{"compound": "FeMn4V5", "space_group": "P4/mmm", "method": "r2SCAN", "absorption of a small sphere in water (400 to 700 nm) [μm²/μm³]": 10, "absorption of a small sphere in water (700 to 1350 nm) [μm²/μm³]": 6.0}
{"compound": "Ga6Mg5Sc", "space_group": "Immm", "method": "r2SCAN", "absorption of a small sphere in water (400 to 700 nm) [μm²/μm³]": 12, "absorption of a small sphere in water (700 to 1350 nm) [μm²/μm³]": 2.3}
{"compound": "Ru5Ir3", "space_group": "Cmmm", "method": "r2SCAN", "absorption of a small sphere in water (400 to 700 nm) [μm²/μm³]": 6.1, "absorption of a small sphere in water (700 to 1350 nm) [μm²/μm³]": 2.0}
{"compound": "InSb2Se", "space_group": "P21/m", "method": "r2SCAN+rVV10", "absorption of a small sphere in water (400 to 700 nm) [μm²/μm³]": 12, "absorption of a small sphere in water (700 to 1350 nm) [μm²/μm³]": 4.2}